WSiC2 in #8, under biaxial strain of -0.8% in the (001) plane by PET-OMat-S (machine-learned potential) → V/N 12 Å³/atom
YScInN3 in #12, C2/m ordered phase, 57% dissimilar pairs by DFT-PBEsol → V/N 13 Å³/atom